V2NiGe (P4/mmm)
functional: r²SCAN
3d orbital population per V atom (occupied states): 4.0
band center ε_3d − EF of occupied V states: -1.85 eV
3d orbital population per Ni atom (occupied states): 8.8
band center ε_3d − EF of occupied Ni states: -2.10 eV
4s orbital population per Ge atom (occupied states): 1.4
band center ε_4s − EF of occupied Ge states: -9.77 eV

Nb2Pd4Au3 (C2/m, monoclinic)
functional: r²SCAN
elastic stiffness constant C46: -2.9 GPa